Calculated properties

HSE06 predicts that potassium bismuth tungstate [#15] has an electronic permittivity of 4.54, a refractive index of 2.13, a birefringence of 0.026, a reflectance below the gap of 0.130 and an electronic polarisability of 21.4 Å³ per formula unit.

HSE06 predicts that Cr3TlS5 [#12] has an electronic permittivity of 8.71, a refractive index of 2.95, a birefringence of 0.218, a reflectance below the gap of 0.244 and an electronic polarisability of 29.7 Å³ per formula unit.